Task: estimate the r2SCAN+rVV10 result for Cs2Pd2Au (R-3m) (remark: the magnetic order is undecided).
Answer: net spin moment 0.05 μB per atom

Q: What does r2SCAN+rVV10 give for the mercury zinc titanium telluride Hg₈Zn₃TiTe₁₂ (P1) (remark: the magnetic order is undecided)?
A: The net spin moment is 0.00 μB per atom.